Calculated properties

Q: What does r2SCAN+D3(BJ) give for a neutral S monovacancy (next to 2 Pt and 1 V) in vanadium platinum sulfide (VPtS4) (space group C2/m) (simulation box of 36 atoms)?
A: The density of states within about 0.4 eV of the Fermi energy is 0.292 states/eV per atom, the spin polarisation near the Fermi level is 56.02 %, the net magnetic moment of the simulation cell (spin only) is 6.441 μ_B and the largest atomic spin magnetic moment is 1.357 μ_B.

Task: estimate the r²SCAN result for Zr2MnIr2CuAl2 (space group P-4m2).
Answer: density of states within about 0.4 eV of the Fermi energy 0.444 states/eV per atom

Task: estimate the GGA-PBEsol result for a neutral Mo-on-Cr antisite in Mo4Cr (space group I4/m) (25-atom cell).
Answer: density of states within about 0.4 eV of the Fermi energy 0.717 states/eV per atom

Task: estimate the DFT-LDA result for the neutral As self-interstitial in Sr5Si2As (space group I4/mcm) (simulation box of 32 atoms).
Answer: density of states within about 0.4 eV of the Fermi energy 0.321 states/eV per atom